Simulation summary

Calculations on the In_Si defect (site 1 of 2) in PdPtSi₂ in P2₁/m, monoclinic (under -3% of biaxial strain in the (010) plane (on the ordered crystal's own axes), 1 in 16) with optB88-vdW yield an average DOS within approximately ±0.4 eV of the Fermi level of 0.222 states/eV per atom.

Calculations on Pt₂SnTe₆ in P-3m1, trigonal with DFT (PBE) yield an average DOS within approximately ±0.4 eV of the Fermi level of 0.413 states/eV per atom.

With PBE+D3(BJ), we obtain for ordered TaW₀.₅Mo₀.₅S₄ in Cm, monoclinic an average DOS within approximately ±0.4 eV of the Fermi level of 0.404 states/eV per atom and a ΔE_mix vs. Cm W₃MoS₈ and Cm Ta₃MoS₈ of 3.637 meV per atom.

Calculations on a two-dimensional crystal of WSeTe in P-3m1, trigonal (1 layer) with DFT (LDA) yield a cleavage energy of 0.23 J m-2.